DFT results

Q: What does DFT-HSE06 give for the (10-10) surface plane of Br3FrRb2 [#164] (slab thickness = 17.1 Å)?
A: The ionization potential is 5.55 eV.

Q: What does DFT-r2SCAN give for the (11-20) surface plane of Hg2Se3Te2Zn3 [#160] (slab thickness = 6.3 Å)?
A: The ionization potential is 5.57 eV.

Q: What does DFT (LDA) give for the (100) surface of In4GaAs4Sb [I-4m2] (6.5 Å film)?
A: The ionization potential is 4.74 eV.

Task: estimate the r2SCAN+rVV10 result for the (11-20) surface plane of H2SSeY2 [#164] (slab thickness = 9.4 Å).
Answer: ionization potential 5.13 eV

Q: What does DFT-PBEsol give for the (010) surface plane of CuRb2Se4Ta [#70] (slab thickness = 6.9 Å)?
A: The ionization potential is 4.33 eV.

Q: What does DFT (LDA) give for a nanosheet of MoSSe3W [#26] (3-layer slab) (remark: doubtful)?
A: The ionization potential is 5.66 eV.

Task: estimate the MVS result for the (11-20) surface plane of As2Ca2Ra [#164] (slab thickness = 12.2 Å).
Answer: ionization potential 3.80 eV

Q: What does DFT-HSE06 give for the (111) surface of Rb2PdI6 [Fm-3m] (6.4 Å film)?
A: The ionization potential is 6.17 eV.

Q: What does DFT-PBEsol give for the (100) surface of LaCuS2 [Pnma] (21.5 Å film)?
A: The ionization potential is 4.98 eV.

Task: estimate the DFT-r2SCAN result for the (11-20) surface of Ga4AlAs4Sb [R3m] (4.1 Å film).
Answer: ionization potential 5.45 eV

Q: What does DFT-PBEsol give for the (11-20) surface plane of ordered Ga0.8Al0.2P [#160] (slab thickness = 3.8 Å)?
A: The ionization potential is 5.66 eV.

Task: estimate the HISS result for the (010) surface plane of CrMg2N4Sr [#31] (slab thickness = 11.2 Å).
Answer: ionization potential 4.99 eV

Q: What does r2SCAN+rVV10 give for the (101) surface plane of PdS [#131] (slab thickness = 15.1 Å)?
A: The ionization potential is 5.69 eV.

Q: What does HISS+SOC give for the (100) surface plane of tetragonal double perovskite AgAuCl6Cs2 (slab thickness = 3.6 Å)?
A: The ionization potential is 7.56 eV.

Task: estimate the TASK result for the (11-20) surface of CsTlTe [P3m1] (7.5 Å film).
Answer: ionization potential 3.17 eV

Task: estimate the r2SCAN+rVV10 result for the (100) surface plane of AlO8ScTa2 [#65] (slab thickness = 9.7 Å).
Answer: ionization potential 6.35 eV